Calculated properties

BaBrN$_3$ in P2$_1$/m was studied in r²SCAN, where its volume equals 21 Å³/atom.